BN (F-43m), Mg on B's site next to interstitial H, charge -1, spin 1/2, about C3v symmetry by DD-PBE0 on HSE06 geometries (remark: this charge is never the stable one) => integrated spin density summed over all B sites 0.10 electrons, integrated spin density summed over all H sites 0.51 electrons, integrated spin density summed over all Mg sites 0.02 electrons, integrated spin density summed over all N sites 0.37 electrons